First-principles data

Formula, Space group, Case, Method, Remark, Result
bare (001)-oriented monoclinic ZrO₂ surface, -, "ordered monolayer of the carboxylic acid C11H5F17O2 (R-COOH → RCOO* + H*, R = 1H,1H,2H,2H-perfluorodecyl, H* on a surface anion), 1.86 molecules per nm², 1 per cell", optB88-vdW on rev-vdW-DF2 geometries, this kind of calculation missed its lab check; such changes were mostly too negative; the surface may rebuild to a lower form; includes a rearrangement of the surface, "change in work function on coating (the step in the vacuum level, with no band bending) -0.50 eV"
ZnInGaO4, R3m, "Co on Ga's site, ordered model, neutral, 2 unpaired electrons, 1e20 defects/cm³", PBEsol (partly with r2SCAN force constants) + T-matrix and Boltzmann transport, "the same calculation in r2SCAN missed its lab check; leaves out scattering by the defect's spin or reorientation; the real, disordered material conducts heat much less well", lattice thermal conductivity at 300 K (along c) 16.6 W/(m K)
wurtzite zinc oxide, -, "defect pair of a substitutional Ag impurity at the Zn site and a substitutional F impurity at the O site, charge +1, spin 1/2, about Cs symmetry, nucleus: O with 3 Zn at 1.98 to 1.99 Å and 1 Ag at 2.14 Å, 2.14 Å from the atom with the most spin", DD-PBE0 on HSE06 geometries, -, isotropic ¹⁷O hyperfine coupling a -52.9 MHz; axial ¹⁷O hyperfine coupling b (A∥ = a + 2b) -38.7 MHz; quadrupole coupling eQVzz/h of ¹⁷O -4.27 MHz; net spin on the atom (in its Voronoi cell) 0.232 electrons
bare ruthenium (0001) substrate, -, "band of the bend of CH bonded to two C and Ru (the 3rd highest in wavenumber of 7 such; 2 modes per cell) at the reacting site after the step RuCp2 → Ru(C5H5)* + C5H5*, 1.0 nm² cell", r2SCAN+rVV10, such values missed their lab check in r2SCAN+rVV10; the product may have lower forms, harmonic wavenumber (intensity-weighted mean) 1257 cm-1; harmonic wavenumber with D in place of H 984 cm-1
PF* dissociation to F* and P* on the Al-terminated NiAl(100) surface, -, -, harmonic transition-state theory on RPBE//rev-vdW-DF2, "no saddle, as the path falls straight to the products", "log10 of the forward rate constant in s⁻¹ (200 °C) 9.1; log10 of the forward rate constant in s⁻¹ (300 °C) 9.7; log10 of the forward rate constant in s⁻¹ (400 °C) 10.1; log10 of the backward rate constant in s⁻¹ (300 °C, per site at unit coverages) -6.7"
reaction IrF6* → IrF5* + F* on Si-terminated IrSi(011) (axes b < a < c) precovered with 7.6 CH3 per nm², -, 1.57 nm² cell, RPBE//rev-vdW-DF2, "the layer rearranges into a higher form than its reference, and a lower one may exist; the clean surface's value is doubtful", "energy of the transition state less that on the clean surface, both relative to the gas 2.78 eV"
one Sb adatom at the triangular-microfaceted B step of the Hf(0001) surface, -, -, transition-state theory on RPBE with PBEsol's prefactor, "the same calculation in r2SCAN+rVV10 missed its lab check on barriers; the program warned about an electronic state; the prefactor is assumed, and may be tenfold off; only a scale, as the barrier is under 3 kT", rate per path of descending the step by exchange (400 °C) 9.6e+10 s⁻¹
amorphous In-Zn oxide (In:Zn = 1:5), -, "O atom (neighbours Zn at 1.91 Å (which has 3 O), Zn at 2.07 Å (4 O), Zn at 2.14 Å (4 O), In at 2.14 Å (5 O); 2.35 Å from the defect) at an O vacancy (charge +2; the missing O was bonded to 1 In and 3 Zn; nearest metals Zn at 1.7 Å, Zn at 1.9 Å, Zn at 2.5 Å, In at 2.7 Å and Zn at 3.3 Å)", DFT (r2SCAN), "not checked against measurements; a learned potential made the glass; includes a lasting rearrangement of the glass; without the cell's charged background, about 0.2 eV higher per unit of positive charge; with the core hole its sign may differ", initial-state O 1s binding-energy shift (relative to its element's mean in the defect-free film) 0.86 eV; initial-state O 1s binding-energy shift (relative to the same atom without the defect) 1.02 eV
O_i near the a-HfO₂/a-In₃GaZn₂O₈ interface, -, "5.1 Å into the amorphous HfO2 from interface 1, bonded to 3 Hf + 1 O at charge +2, bonded to 3 Hf at charge -2", DFT (r2SCAN), one site in one model; a metastable level in HSE06; the glass itself may hold the carrier; the defect moves or rebonds away from this site; the same calculation in HSE06 missed its lab check, transition level above valence band of amorphous In3GaZn2O8 (0/-1) 0.31 eV
intermediate in the aqueous cleavage of the Ge-O bond of Ge(GeH3)3-OH (a cluster model of germanium) by water, -, "3 further explicit waters, in pure water, associative path; at this point: adduct", B3LYP-D4/C-PCM, -, Ge-O distance (bond to the leaving group) 2.240 Å
substitutional Ga on an Al site near the amorphous Al₂O₃/amorphous InGa₃Zn₂O₈ interface, -, "0.8 Å into the amorphous Al2O3 from interface 1, at a site bonded to 6 O, Fermi level at the VBM of amorphous InGa3Zn2O8, against α-Ga and fcc Al", HISS, one site in one model; a hybrid's energy for a metal is a doubtful reference; not checked against measurements, formation energy (charge 0) 3.11 eV
amorphous In-Ga-Zn oxide (In:Ga:Zn = 1:2:1), -, "O atom (neighbours Ga at 1.82 Å (which has 4 O), Zn at 2.03 Å (4 O), In at 2.11 Å (6 O)), defect-free, quenched sample 8, 1 eV broadening, energy scale calibrated to ZnO's measured peak", r2SCAN with half a core hole, such values missed their lab check; a learned potential made the glass, onset of the O K-edge absorption (where the cross-section reaches 0.25 Mb) 531.84 eV; centroid of the O K-edge absorption (over 528 to 548 eV) 538.75 eV; peak energy of the O K-edge absorption (1st of 3 peaks) 533.7 eV; peak energy of the O K-edge absorption (2nd of 3 peaks) 537.9 eV; peak energy of the O K-edge absorption (3rd of 3 peaks) 542.9 eV
Si(100)-(2×1):H with one H per dimer atom, -, "etch step (*O)(*Si)(*SiH)SiH + HCl(g) → (*O)(*SiH)SiHCl + *SiH (HCl breaking the Si-Si back bond; O inserted in one of its back bonds), 1.18 nm² cell", HSE06-D3(BJ)//r2SCAN+rVV10, not checked against measurements, adsorption energy before reaction (negative if bound) -0.34 eV
gas-phase dissociative electron attachment e⁻ + Mo(MeCp)(CO) → Mo(CO)⁻ + MeCp, -, -, CCSD(T)//ωB97X-D3(BJ), not checked against measurements; some of this molecule's thresholds have a large triples correction; a ground state's spin is unsure, thermochemical threshold energy at 0 K 3.30 eV
Mo segregated at the Σ9 (114)[11̄0] symmetric tilt grain boundary in fcc Rh, -, one solute atom per 1.23 nm², DFT (r2SCAN), this method missed its lab check, segregation energy from a substitutional site in bulk Rh (negative if bound) (most stable site) -0.22 eV
amorphous indium gallium zinc oxide with an atomic ratio of In:Ga:Zn = 2:3:1, -, "O atom (bonded to 1 In and 3 Ga at 1.89 to 2.47 Å), defect-free, quenched sample 3", LAK on r2SCAN geometries, such values missed their lab check; a learned potential made the glass, quadrupole coupling C_Q of ¹⁷O -2.26 MHz
monoclinic HfO2, P21/c, "W on Hf's site next to interstitial H, net spin 2 μB at charge -1 and 1 μB at charge -2, in a metastable form at charge -1", HISS, the host also self-traps holes; such values missed their lab check, vertical emission energy if radiative (hole capture at charge -2) 4.00 eV
gas-phase reaction Ga(CH₃)₃ + HBr → Ga(CH₃)₂Br + CH₄, -, -, ωB97X-D3(BJ), -, Ga-C distance (reacting bond in the first reactant) 1.97 Å; Ga-C Mayer bond order (reacting bond in the first reactant) 1.03; Hirshfeld charge on the Ga in the first reactant 0.52 e; H-Br distance (reacting bond in the second reactant) 1.42 Å; H-Br Mayer bond order (reacting bond in the second reactant) 0.99
"bare cubic TaN(100), distorted", -, "O atom (bonded to C and Si, and to Ta of the surface; O-C 1.44 Å, O-Si 1.70 Å, O-surface Ta 2.23 Å) of intact adsorbed Si(OEt)4, coverage 0.65 per nm²", r2SCAN+rVV10, "the thin slab distorts; the surface is metastable, as it has a lower form", height above the adsorbate-free surface's top heavy atom 1.6 Å
monoclinic gallium oxide, -, "defect pair of a substitutional Fe impurity at the Ga site and a substitutional Mg impurity at the Ga site, charge +1, spin 3/2, on the Ga site with 6 O at a mean 2.00 Å and the Ga site with 6 O at a mean 2.00 Å, about C1 symmetry, nucleus: Ga with 6 O at 1.92 to 2.12 Å, 3.09 Å from the atom with the most spin", r2SCAN on HSE06 geometries, the ground state is unsure; the isotropic part lacks core polarization; in a test radical the isotropic part was over 25% off the all-electron value, isotropic ⁶⁹Ga hyperfine coupling a 5.06 MHz; axial ⁶⁹Ga hyperfine coupling b (A∥ = a + 2b) 1.01 MHz
Ru₃₆Ta₅₄N₁₀ with an amorphous structure, -, melt-quenched, DFT (PBEsol), a learned potential made the glass, typical distance from N to the nearest N 3.14 Å; typical distance from N to the nearest Ru 2.97 Å; typical distance from N to the nearest Ta 2.07 Å; typical distance from Ru to the nearest Ru 2.70 Å; typical distance from Ru to the nearest Ta 2.52 Å; typical distance from Ta to the nearest Ta 2.83 Å
surface-hydroxylated (0001) α-Al₂O₃ (areal density of bridging OH = 15.3 nm⁻²), -, "C atom (bonded to 3 H and C) of intact adsorbed AlH3(NEtMe2), coverage 0.73 per nm²", PBEsol ΔSCF on r2SCAN+rVV10 geometries, not checked against measurements, core-level C 1s binding-energy shift (relative to C bonded to 3 H and C in gaseous AlH3(NEtMe2)) -1.06 eV
HfZrO₄ (HZO), No. 2, "substitutional Ag impurity at the Zr site, an ordered alloy, with the pure elements as reservoirs", r2SCAN with HSE06 band edges, not checked against measurements, formation energy with Fermi level in mid gap 11.26 eV; most stable charge with Fermi level in mid gap -2 e
rhombohedral LaAlO3, R-3c, "N on O's site, net spin 1 μB at charge 0 and 0 μB at charge -1", hybrid DFT (HSE06), -, mass-weighted displacement ΔQ between the charge states (0/-1) 2.59 amu^½ Å; largest displacement of an atom between the charge states (0/-1) 0.12 Å
amorphous Ga-Zn-O with Ga:Zn = 2:1, -, "O atom (bonded to 3 Ga; 3.01 Å from the defect) at an O vacancy with one H 3.4 Å away (charge +1; as H on metal; the missing O was bonded to 2 Ga and 1 Zn; the metals nearest to the vacant site are Ga at 1.7 Å, Ga at 2.0 Å, Zn at 2.1 Å, Ga at 3.3 Å and Zn at 3.4 Å)", HSE06 on r2SCAN geometries, such values missed their lab check; a learned potential made the glass, quadrupole coupling C_Q of ¹⁷O 4.45 MHz
a single Zr adatom on Mg(0001), -, -, transition-state theory on RPBE with r2SCAN+rVV10's prefactor, "the same calculation in r2SCAN+rVV10 missed its lab check on barriers; only a scale, as the barrier is under 3 kT", rate per path of hopping in the easiest direction (100 °C) 8.4e+10 s⁻¹; rate per path of hopping in the easiest direction (250 °C) 1.8e+11 s⁻¹; rate per path of hopping in the easiest direction (400 °C) 2.8e+11 s⁻¹
TiB2, P6/mmm, Mn on B's site, optB86b-vdW on r2SCAN geometries, not checked against measurements; may not be converged with the cell's size, solution energy (against bulk Mn and bulk B) 5.87 eV
gas-phase reaction NbCl₅ + PH₃ → Nb(PH₂)Cl₄ + HCl, -, -, transition-state theory with Eckart tunneling on PBE0-D3(BJ)//ωB97X-D3(BJ), the same calculation in ωB97M-V missed its lab check on rates, "log10 of the rate constant in cm³ molecule⁻¹ s⁻¹ (100 °C, high-pressure limit) -23.1; log10 of the rate constant in cm³ molecule⁻¹ s⁻¹ (200 °C, high-pressure limit) -21.0; log10 of the rate constant in cm³ molecule⁻¹ s⁻¹ (300 °C, high-pressure limit) -19.6; log10 of the rate constant in cm³ molecule⁻¹ s⁻¹ (400 °C, high-pressure limit) -18.6"
h-boron nitride, -, "B-site vacancy, net spin 1 μB at charge 0 and 2 μB at charge -1", HISS, may be a broken-symmetry spin state; such values missed their lab check, "relaxation energy (charge 0, from the geometry of charge -1) 0.50 eV; Huang Rhys factor (charge 0, from the geometry of charge -1) 6.1; effective phonon energy (charge 0, along the 0/-1 configuration coordinate) 71 meV; relaxation energy (charge -1, from the geometry of charge 0) 0.50 eV; Huang Rhys factor (charge -1, from the geometry of charge 0) 6.1; effective phonon energy (charge -1, along the 0/-1 configuration coordinate) 70 meV"
"hydroxylated MgO(111), with 13.1 bridging OH per nm²", -, "band of the antisymmetric C-H stretch of CH3 bonded to N (3 modes per cell) at the reacting site after the step O-H* + Hf(NMe2)4 → O-Hf(NMe2)3* + HNMe2, 0.9 nm² cell", DFT (PBEsol), such values missed their lab check in r2SCAN+rVV10; the product may have lower forms, harmonic wavenumber (intensity-weighted mean) 2976 cm-1
amorphous indium gallium zinc oxide with an atomic ratio of In:Ga:Zn = 1:3:6, -, "O atom (neighbours Ga at 1.82 Å (which has 4 O), Zn at 1.98 Å (4 O), In at 2.06 Å (4 O)), defect-free, quenched sample 7, 1 eV broadening, energy scale calibrated to ZnO's measured peak", r2SCAN with half a core hole, such values missed their lab check; a learned potential made the glass, onset of the O K-edge absorption (where the cross-section reaches 0.25 Mb) 531.83 eV; centroid of the O K-edge absorption (over 528 to 548 eV) 538.75 eV; peak energy of the O K-edge absorption (the only peak) 536.0 eV
S on Se's site beside a vacancy of Se in the same plane in free-standing monolayer 2H-WSe2, -, -, r2SCAN+rVV10, "a lower bound, as the guest's own compounds aren't counted; not checked against measurements", "formation energy when neutral (W-rich, with S from α-S) 0.83 eV; formation energy when neutral (Se-rich, with S from α-S) 2.45 eV"